At the ωB97X-D3(BJ) level, gaseous Mo(iPrCp)H2⁻ (quintet, anion of: dihydrido(isopropylcyclopentadienyl)molybdenum) (remark: a ground state's spin is unsure) shows a shortest center-to-ligand Mo-C distance of 2.476 Å, a longest centre–ligand distance r_max(Mo–C) of 2.499 Å, a center–ligand internuclear distance R(Mo–H) of 1.796 Å, a θ(H–Mo–H) of 100 °, a smallest H-Mo-iPrCp angle of 129 degrees and a largest H-Mo-iPrCp angle of 131 degrees.
At the ωB97X-D3(BJ) level, gaseous MoCp2(NH2)2 (name: diamidobis(cyclopentadienyl)molybdenum) shows a shortest center-to-ligand Mo-C distance of 2.273 Å, a longest centre–ligand distance r_max(Mo–C) of 2.399 Å, a center–ligand internuclear distance R(Mo–N) of 2.069 Å, an angle between the Mo–Cp centroid vectors of 138 °, a ∠(Cp–Mo–N)_min of 105 ° and a maximum Cp–Mo–N angle of 108 °.
At the ωB97X-D3(BJ) level, gaseous MoCp2(OMe)2 (name: bis(cyclopentadienyl)dimethoxomolybdenum) shows a shortest center-to-ligand Mo-C distance of 2.258 Å, a longest centre–ligand distance r_max(Mo–C) of 2.373 Å, a center–ligand internuclear distance R(Mo–O) of 2.011 Å, an angle between the Mo–Cp centroid vectors of 138 °, a ∠(Cp–Mo–O)_min of 104 ° and a maximum Cp–Mo–O angle of 107 °.
According to ωB97X-D3(BJ), gaseous MoCp2H2⁺ (doublet, cation of: bis(cyclopentadienyl)dihydridomolybdenum) has a shortest center-to-ligand Mo-C distance of 2.296 Å, a longest centre–ligand distance r_max(Mo–C) of 2.302 Å, a center–ligand internuclear distance R(Mo–H) of 1.658 Å, an angle between the Mo–Cp centroid vectors of 152 °, a θ(Cp-Mo-H) of 102 ° and a θ(H–Mo–H) of 63 °.
At the ωB97X-D3(BJ) level, gaseous Mo(CO)4(SMe2)⁻ (doublet, anion of: tetracarbonyl(dimethyl sulfide)molybdenum) shows a shortest center-to-ligand Mo-C distance of 1.919 Å, a longest centre–ligand distance r_max(Mo–C) of 2.022 Å, a distance between Mo and S of 2.509 Å, a smallest ∠(C–Mo–C) of 90 °, a largest angle subtended at Mo by two C atoms of 166 ° and a smallest ∠(C–Mo–S) of 89 °.
According to ωB97X-D3(BJ), gaseous MoCpBr2⁻ (triplet, anion of: dibromo(cyclopentadienyl)molybdenum) has a shortest center-to-ligand Mo-C distance of 2.190 Å, a longest centre–ligand distance r_max(Mo–C) of 2.298 Å, a center–ligand internuclear distance R(Mo–Br) of 2.539 Å, a θ(Br–Mo–Br) of 99 °, a minimum bromine–molybdenum–cyclopentadienyl angle of 130 ° and a Br-Mo-Cp angle (max.) of 131 °.
According to ωB97X-D3(BJ), gaseous MoCp(OMe)2 (name: (cyclopentadienyl)dimethoxomolybdenum) has a shortest center-to-ligand Mo-C distance of 2.264 Å, a longest centre–ligand distance r_max(Mo–C) of 2.303 Å, a center–ligand internuclear distance R(Mo–O) of 1.884 Å, a ∠(Cp–Mo–O)_min of 122 °, a maximum Cp–Mo–O angle of 125 ° and a θ(O–Mo–O) of 112 °.
At the ωB97X-D3(BJ) level, gaseous MoCp(OH) (name: (cyclopentadienyl)(hydroxo)molybdenum) shows a shortest center-to-ligand Mo-C distance of 2.168 Å, a longest centre–ligand distance r_max(Mo–C) of 2.324 Å, a distance between Mo and O of 1.877 Å and a θ(Cp-Mo-O) of 175 °.
At the PBE0-D3(BJ) level, gaseous Mo(iPrCp)2H2 shows a shortest Mo–C bond distance between the central atom and a ligand of 2.224 Å, a longest Mo–C distance from central atom to ligand of 2.342 Å, a Mo-H bond distance, center to ligand of 1.675 Å, a partial charge on the central Mo from IAO population analysis of 0.65 e and a Bader charge of the central Mo atom of 1.29 e.
According to ωB97X-D3(BJ), gaseous Mo(allyl)3⁺ (singlet, cation of: tris(allyl)molybdenum) (remark: a ground state's spin is unsure) has a shortest center-to-ligand Mo-C distance of 2.124 Å, a longest centre–ligand distance r_max(Mo–C) of 2.362 Å, a smallest allyl-Mo-allyl angle of 106 degrees and a largest allyl-Mo-allyl angle of 135 degrees.
According to ωB97X-D3(BJ), gaseous MoCp(CO)2 (name: dicarbonyl(cyclopentadienyl)molybdenum) has a shortest center-to-ligand Mo-C distance of 1.963 Å, a longest centre–ligand distance r_max(Mo–C) of 2.365 Å, a θ(C–Mo–C) of 81 ° and an angle between the Mo–C bond and the Mo–Cp centroid vector of 122 °.
According to ωB97X-D3(BJ), gaseous Mo(PhEt)(CO)2⁻ (doublet, anion of: dicarbonyl(ethylbenzene)molybdenum) has a shortest center-to-ligand Mo-C distance of 1.963 Å, a longest centre–ligand distance r_max(Mo–C) of 2.301 Å, a θ(C–Mo–C) of 85 °, a smallest C-Mo-PhEt angle of 132 degrees and a largest C-Mo-PhEt angle of 133 degrees.
At the ωB97X-D3(BJ) level, gaseous MoMe(CO)3⁻ (singlet, anion of: tricarbonyl(methyl)molybdenum) shows a shortest center-to-ligand Mo-C distance of 1.907 Å, a longest centre–ligand distance r_max(Mo–C) of 2.261 Å, a smallest ∠(C–Mo–C) of 83 ° and a largest angle subtended at Mo by two C atoms of 130 °.
According to ωB97X-D3(BJ), gaseous MoCp(NO)⁻ (quartet, anion of: (cyclopentadienyl)(nitrosyl)molybdenum) has a shortest center-to-ligand Mo-C distance of 2.461 Å, a longest centre–ligand distance r_max(Mo–C) of 2.489 Å, a distance between Mo and N of 1.750 Å and a θ(Cp-Mo-N) of 152 °.